Computed values

crystal  symmetry  system  theory  result
ordered Ge0.25Si0.75  Cm  -1% (001) biaxial strain  GFN1-xTB (tight binding)  total energy per atom referenced to zero strain 2.459 meV/atom; average in-plane stress (tensile positive) -1.776 GPa
ZrTi2N2O  I4mm  +1.5% biaxial strain in the (100) plane, other dimensions held  GGA-PBE  calculated VBM–CBM gap 0.00 eV